Simulation summary

PBEsol run on InBi [P4/nmm, no. 129], (101)-oriented surface, 3.5 Å film finished: mean nearest-neighbor separation = 2.978 angstrom, extent of the slab's atomic coordinates along the surface normal = 1.661 angstrom, shortest interatomic contact = 2.978 angstrom
r2SCAN run on Ca3Ag3As2Sb [P-62m, no. 189], (10-10)-oriented surface, 6.2 Å film finished: mean nearest-neighbor separation = 2.753 angstrom, extent of the slab's atomic coordinates along the surface normal = 5.213 angstrom, shortest interatomic contact = 2.607 angstrom
HSE06 run on CsMnBiCl6 [P312, no. 149], (11-20)-oriented surface, 6.8 Å film finished: mean nearest-neighbor separation = 2.537 angstrom, extent of the slab's atomic coordinates along the surface normal = 8.190 angstrom, shortest interatomic contact = 2.327 angstrom
PBEsol run on Pd2AuIn2, (100) surface slab, about 11 Å thick (on the ordered crystal's own axes), with Sn for the outermost In finished: mean nearest-neighbor separation = 2.730 angstrom, separation of the outermost nuclei along the surface normal = 9.597 angstrom, shortest interatomic distance between a substituted site and the remainder of the film = 2.795 angstrom
r2SCAN run on TiCo3 [R-3m, no. 166], (0001)-oriented surface, 6.1 Å film (remark: doubtful) finished: mean nearest-neighbor separation = 2.505 angstrom, extent of the slab's atomic coordinates along the surface normal = 4.150 angstrom, shortest interatomic contact = 2.496 angstrom
r2SCAN run on YbAu2 [I4/mmm], (110) surface, 7.8 Å film (remark: doubtful) finished: mean nearest-neighbor separation = 2.964 angstrom, shortest interatomic contact = 2.899 angstrom
r2SCAN run on AuInBi [P6_3mc, no. 186], (10-10)-oriented surface, 7.8 Å film finished: mean nearest-neighbor separation = 2.792 angstrom, extent of the slab's atomic coordinates along the surface normal = 5.771 angstrom, shortest interatomic contact = 2.717 angstrom
PBEsol run on YFe4Si2 [P4_2/mnm, no. 136], (100)-oriented surface, 7.0 Å film finished: mean nearest-neighbor separation = 2.355 angstrom, extent of the slab's atomic coordinates along the surface normal = 6.615 angstrom, shortest interatomic contact = 2.241 angstrom
r2SCAN run on Pd4Te [P-42_1c, no. 114], (110)-oriented surface, 7.6 Å film finished: mean nearest-neighbor separation = 2.588 angstrom, extent of the slab's atomic coordinates along the surface normal = 6.465 angstrom, shortest interatomic contact = 2.536 angstrom
PBEsol run on FePt3Cu2 [Cmmm], (010) surface, 5.8 Å film finished: mean nearest-neighbor separation = 2.592 angstrom, extent of the slab's atomic coordinates along the surface normal = 3.909 angstrom, shortest interatomic contact = 2.574 angstrom
r2SCAN run on Au3Sb2 [R-3m], (11-20) surface, 4.0 Å film finished: mean nearest-neighbor separation = 2.655 angstrom, extent of the slab's atomic coordinates along the surface normal = 2.825 angstrom, shortest interatomic contact = 2.640 angstrom
HSE06 run on CaMg2S3 [P-3m1, no. 164], (11-20)-oriented surface, 9.4 Å film finished: mean nearest-neighbor separation = 2.555 angstrom, extent of the slab's atomic coordinates along the surface normal = 7.781 angstrom, shortest interatomic contact = 2.444 angstrom
HSE06 run on Mg3BN3 [P4/mmm, no. 123], (110)-oriented surface, 6.5 Å film finished: mean nearest-neighbor separation = 1.740 angstrom, extent of the slab's atomic coordinates along the surface normal = 4.489 angstrom, shortest interatomic contact = 1.340 angstrom
HSE06 run on SrO2 [Immm, no. 71], (110)-oriented surface, 9.1 Å film finished: mean nearest-neighbor separation = 1.830 angstrom, extent of the slab's atomic coordinates along the surface normal = 7.107 angstrom, shortest interatomic contact = 1.470 angstrom
PBEsol run on CrMoCN [P3m1, no. 156], (11-20)-oriented surface, 4.2 Å film finished: mean nearest-neighbor separation = 1.948 angstrom, extent of the slab's atomic coordinates along the surface normal = 2.681 angstrom, shortest interatomic contact = 1.874 angstrom
PBEsol run on NiFe2Se4, (001) surface slab, about 10 Å thick, with Te for the outermost Se finished: mean nearest-neighbor separation = 2.358 angstrom, separation of the outermost nuclei along the surface normal = 10.42 angstrom, shortest interatomic distance between a substituted site and the remainder of the film = 2.442 angstrom
r2SCAN run on HfZr2NbN4 [R3m], (11-20) surface, 7.9 Å film finished: mean nearest-neighbor separation = 2.132 angstrom, extent of the slab's atomic coordinates along the surface normal = 6.447 angstrom, shortest interatomic contact = 2.014 angstrom
r2SCAN run on PtNi5 [P-3m1], (10-10) surface, 4.4 Å film finished: mean nearest-neighbor separation = 2.386 angstrom, extent of the slab's atomic coordinates along the surface normal = 3.304 angstrom, shortest interatomic contact = 2.335 angstrom
r2SCAN run on Mg3Pt7 [C2/m, no. 12], (100)-oriented surface, 20.8 Å film finished: mean nearest-neighbor separation = 2.710 angstrom, extent of the slab's atomic coordinates along the surface normal = 19.42 angstrom, shortest interatomic contact = 2.632 angstrom
r2SCAN run on HfPdNiAl [P-3m1, no. 164], (11-20)-oriented surface, 10.4 Å film finished: mean nearest-neighbor separation = 2.498 angstrom, extent of the slab's atomic coordinates along the surface normal = 8.480 angstrom, shortest interatomic contact = 2.398 angstrom
r2SCAN run on Ti2VSi6 [C222, no. 21], (001)-oriented surface, 19.4 Å film finished: mean nearest-neighbor separation = 2.519 angstrom, extent of the slab's atomic coordinates along the surface normal = 17.36 angstrom, shortest interatomic contact = 2.497 angstrom
r2SCAN+D3(BJ) run on NiTa2S6 [C2/m, no. 12], free-standing 2D crystal, 2 layers finished: mean nearest-neighbor separation = 2.317 angstrom, separation of the outermost nuclei along the surface normal = 9.402 angstrom, average layer-to-layer distance = 5.898 angstrom
r2SCAN run on Pd8AgGa2 [C2/m, no. 12], (110)-oriented surface, 7.6 Å film finished: mean nearest-neighbor separation = 2.534 angstrom, extent of the slab's atomic coordinates along the surface normal = 7.250 angstrom, shortest interatomic contact = 2.465 angstrom
r2SCAN run on D019 Ti3Sn, (10-10)-oriented surface, 5.1 Å film finished: mean nearest-neighbor separation = 2.746 angstrom, extent of the slab's atomic coordinates along the surface normal = 3.591 angstrom, shortest interatomic contact = 2.694 angstrom